Simulation summary

Within PET-OMAD-S (machine-learned potential), Ta substituting for Nb (6-fold site) in NbSeO5 in P1 (1 in 4) is found to have an energy of substitution of -0.65 eV.
Within DFT-r2SCAN, a neutral aluminum vacancy (V_Al) (13-fold site) in tetragonal TiNi₂Al₅ in #139 (supercell size: 32 atoms) is found to have an average displacement of first-nearest-neighbor atoms away from the defect site of -0.019 Å and a greatest distance moved by any host atom of 0.059 Å.
CoPt2 in P-62m was studied in DFT-HSE06 (remark: doubtful: the run may have ended in a false, metastable or unconverged electronic or spin state), where its density of states N(E) averaged over approximately EF ± 0.4 eV equals 0.384 states/eV per atom, its spin polarization P close to the Fermi level equals -40.44 % and its highest spin magnetic moment among all atomic sites equals 2.506 μB.
tetragonal MnFe₅Ni in #107 was studied in DFT-r2SCAN, where its magnetic moment equals 2.38 Bohr magnetons per atom.
Within DFT-r2SCAN, a (001)-oriented monoclinic Y₂SnTe₄ surface in #12 (20.3 Å slab) is found to have a calculated bandgap energy of 0.68 eV.
A neutral copper-on-tellurium antisite (Cu_Te) in orthorhombic Cu₃VSe₂Te₂ in #35 (supercell size: 32 atoms) was studied in r2SCAN50 (remark: doubtful: the cells may be in different spin or electronic states, so their differences needn't come from the stated change), where its calculated largest eigenvalue gap in the neighborhood of the Fermi level equals 1.872 eV and its calculated HOMO-LUMO gap equals 1.872 eV.
Within DFT-PBEsol, a (112̄0)-oriented hexagonal Y₂Ni₂Te surface in #187 (4.0 Å slab) is found to have a calculated bandgap energy of 0.00 eV.
The (11-20) surface of HfAuIn in P-6m2 (4.7 Å film) was studied in BEEF-vdW (remark: doubtful), where its density of states N(E) averaged over approximately EF ± 0.2 eV equals 1.095 states/eV per atom.
Within GFN1-xTB (tight binding), triclinic ordered PbTe₀.₁S₀.₁Se₀.₈ in #2 is found to have a S-wave velocity of the polycrystalline material of 2.192 km s⁻¹ and a θD from the mean sound velocity of 245.8 K.
tetragonal Sr₂MnCu₃As₄ in #115 was studied in DFT-PBEsol (remark: not the ground state), where its density of states N(E) averaged over approximately EF ± 0.4 eV equals 0.359 states/eV per atom, its spin polarization P close to the Fermi level equals -15.97 % and its highest spin magnetic moment among all atomic sites equals 3.702 μB.
Within HISS+SOC, monoclinic ordered TaPtSi₀.₇₅Ge₀.₂₅ in #6 (remark: doubtful: it includes the strain energy of another functional's geometry) is found to have an E_mix (ref. TaPtSi and TaPtGe, both Pnma) of -5.473 meV atom⁻¹.
Within AM05, the (0001) surface of RhPt4 in R-3m (11.2 Å film) is found to have a calculated bandgap energy of 0.00 eV.
a (010)-oriented monoclinic ordered In₀.₂₅Al₀.₇₅P₀.₇₅As₀.₂₅ surface in #8 (7.9 Å slab) was studied in N12-SX, where its ionization energy equals 5.94 eV.
Within DFT-HSE06, a neutral interstitial carbon atom (Cᵢ) in tetragonal Mg₄IrCu in #123 (supercell size: 24 atoms) is found to have a density of states N(E) averaged over approximately EF ± 0.4 eV of 0.224 states/eV per atom.
Within DFT-PBEsol, tetragonal ZrVN₂ in #123 (remark: doubtful: two programs disagree under PBEsol) is found to have a 589 nm reflectivity of 47.76 % and an imaginary part of the refractive index at 589 nm of 2.035.
a (010)-oriented monoclinic Ta₃MoAs₃P surface in #8 (6.7 Å slab) was studied in DFT-HSE06, where its E_vac − EF equals 4.87 eV.